When Rh3Sb in I4/mmm is calculated with PET-OMat-S (machine-learned potential), the formation energy per atom is -0.19 eV/atom.

When trigonal Ti6N in P-31m (under biaxial strain of +1.5% in the (0001) plane, other dimensions fixed) is calculated with DFT-PBEsol, the electronic density of states near the Fermi level (within about 0.2 eV) is 0.919 states/eV per atom, the strain energy is 6.761 meV/atom and the average in-plane stress (σxx + σyy)/2 (tensile > 0) is 4.599 GPa.

We ran DFT-r2SCAN on BeCd2Te3 in P3m1 (on the lattice of BeZn2Te3) and found that its average nearest-neighbor distance is 2.517 Å and its mean distance between the cadmium site and the 4 closest atoms is 2.665 Å.

We ran DFT-PBEsol on monoclinic HfZn2O4 in C2/m (-0.5% equibiaxial strain in (010)) (remark: without LO-TO splitting) and found that its highest phonon wavenumber at q = 0 (without LO–TO splitting) is 730 cm-1.

When tetragonal Al4Ir6VTa in I4/mmm is calculated with DFT-HSE06, the electronic density of states near the Fermi level (within about 0.4 eV) is 0.252 states/eV per atom.

We ran DFT-PBEsol on tetragonal KCs2OBr in P4/mmm and found that its single-crystal elastic constant C13 is 8.23 GPa, its single-crystal elastic constant C33 is 42.67 GPa, its single-crystal elastic constant C44 is 8.65 GPa, its VRH Poisson's ratio is 0.265, its polycrystalline longitudinal sound velocity is 2.879 km/s and its shear sound speed (polycrystalline) is 1.628 km/s.

We ran DFT-PBEsol on ZrRu2Si in Fm-3m (remark: without LO-TO splitting) and found that its highest phonon wavenumber at q = 0 (without LO–TO splitting) is 260 cm-1.

When trigonal cadmium metaarsenate in P-31m is calculated with DFT-r2SCAN, the modulus of rigidity (Hill average) is 70.52 GPa, the VRH-averaged elastic modulus E is 183.5 GPa, the single-crystal elastic constant C11 is 352.7 GPa, the single-crystal elastic constant C12 is 150.7 GPa and the single-crystal elastic constant C13 is 78.50 GPa.

We ran DFT-HSE06 on Mg3Y3PtSi2 in P-62m and found that its calculated energy gap is 0.00 eV.

When trigonal SnGe4Si in P3m1 is calculated with PET-OMAD-S (machine-learned potential), the modulus of rigidity (Hill average) is 32.00 GPa, the VRH-averaged elastic modulus E is 81.77 GPa, the single-crystal elastic constant C11 is 108.6 GPa, the single-crystal elastic constant C12 is 37.85 GPa, the single-crystal elastic constant C13 is 34.70 GPa and the single-crystal elastic constant C33 is 119.8 GPa.

We ran GFN1-xTB (tight binding) on tetragonal Al2InPAs2 in I-4m2 (pressure: 3 GPa) and found that its atomic volume is 22.3 Å3/atom.

We ran DFT-r2SCAN on cubic PbCa3F8 in Pm-3m and found that its low-frequency dielectric constant is 10.2.